First-principles data

BEEF-vdW run on Cu2 Mg1 Ta1 (Fm-3m) finished: computed energy band gap = 0.0 eV
PBEsol run on Li1 Mg1 O4 V1 (Cmcm) finished: lowest ω_opt(Γ) (< 0 if imaginary) = 115.5 cm^-1, average lattice thermal conductivity at 300 K = 8.181 W/mK, direction-averaged lattice contribution to the thermal conductivity at 300 K with every element isotopically pure = 8.230 W/mK
MACE-MPA-0 (machine-learned potential) run on Nb1 Sc4 Si4 V3 (I-42m) finished: largest normal-mode wavenumber at the simulation cell's Brillouin-zone center = 325.0 cm^-1
PET-MAD-S 1.6 (machine-learned potential) run on Br2 Cl4 Fr2 K1 Sc1 (I4/mmm) finished: mean atomic volume = 35 Å³/atom
WC run on N4 Si2 Sr1 Zn1 (I-4) finished: reciprocal of the direction-averaged inverse hole effective mass = 1.583 m₀
HSE06 run on LaSnC (P4/nmm) (remark: without LO-TO splitting) finished: top zone-centre optical mode = 497 cm^-1
PET-OMat-S (machine-learned potential) run on Hf1 Ni1 Si4 Ti2 (Pm) finished: arithmetic mean of the Voigt and Reuss shear moduli = 47.27 GPa, E_VRH = 124.7 GPa, Poisson's ratio (Hill) = 0.319, longitudinal wave speed cL in a polycrystal = 5.438 km s⁻¹, transverse sound velocity vt of the polycrystalline aggregate = 2.805 km s⁻¹, ΘD (elastic) = 376.0 K
LDA run on FeSi2 (Fm-3m), -1% biaxial strain in the (111) plane finished: lowest ω_opt(Γ) (< 0 if imaginary) = 314.8 cm^-1
OFR2 run on In1 Sb1 Sn1 (P3m1), +1.5% uniaxial strain along [0001], other dimensions held finished: electronic density of states near the Fermi level (within about 0.2 eV) = 0.389 states/eV per atom, Fermi-surface average of vF = 8.796 10⁵ m/s, elastic strain energy = 2.142 meV per atom, σ (uniaxial, tension positive) = 0.860 GPa
HSE06 run on Cd1 Cu2 S2 Se2 V1 (Fmm2), on the lattice of Cu2CdSnS2Se2 finished: maximum spin magnetic moment on a single atom = 1.182 μ_B
r2SCAN run on Pd3 Se2 (R32) finished: ρab (phonon-limited, 300 K) = 26.28 μΩ cm, phonon-limited electrical resistivity ρc at 300 K = 25.72 μΩ cm, electron-phonon coupling strength λ = 0.255, average distance an electron travels between collisions at 300 K = 8.984 nm
PBEsol run on SrCdSi (P63/mmc) (remark: without LO-TO splitting) finished: top zone-centre optical mode = 277 cm^-1